v2-sregTM run on monoclinic TaNb2Ni2Al7 intermetallic (space group Cm), (100) plane strained biaxially by +2% finished: calculated Eg = 0.00 eV
PBEsol run on Ba2PbBr3I3 (space group P-62c) finished: volume per atom = 34.0 A^3/atom
r²SCAN run on tetragonal TiCaO3 (space group I4/mcm), uniaxial strain ε = -0.75% along [110] finished: lowest Γ-point phonon frequency excluding acoustic modes (imaginary reported as negative) = -103.4 1/cm
PBEsol run on tetragonal SnInCo2Ir2Hf2 (space group P-4m2) finished: volume per atom = 16.2 A^3/atom
r²SCAN run on tetragonal Pb4SSe2Te (space group P4/mmm) finished: K0 = 49 GPa
PBEsol+SOC run on LaSb2 (space group P4/nmm) finished: density of states within about 0.4 eV of the Fermi energy = 0.704 states/eV per atom
PET-MAD-S 1.6 (machine-learned potential) run on BeCdHgTe3 (space group Cm) finished: volume per atom = 30.5 A^3/atom
LDA run on rhombohedral copper gold sulfide Cu3AuS2 (space group R32) finished: volume per atom = 17.6 A^3/atom